Simulation summary

## monoclinic Ga2Al2SbAs3 (Pm, #6)
DFT (LDA) results
volume: 23.7 Å3/atom